Calculated properties

first transition state in the aqueous cleavage of the Ge-Ge bond of GeH2(GeH3)-GeH3 (a cluster model of germanium) by OH⁻, no further explicit waters, etchant at 1 mol/L, associative path; at this point: Ge-O forms by B3LYP-D4/C-PCM → Ge–Ge distance to the leaving group 2.439 Å, absolute value of the imaginary frequency 33 cm⁻¹, Ge-O distance (forming bond) 2.217 Å, angle between the forming bond and the leaving-group bond 82 °
first transition state in the aqueous cleavage of the Ge-Ge bond of Ge(GeH3)(OH)2-GeH3 (a cluster model of germanium) by HF, 4 further explicit waters, etchant at 1 mol/L, associative path; at this point: Ge-F forms and 2 H transfers by B3LYP-D4/C-PCM → Ge–Ge distance to the leaving group 2.441 Å, absolute value of the imaginary frequency 716 cm⁻¹, Ge-F distance (forming bond) 2.509 Å, angle between the forming bond and the leaving-group bond 80 °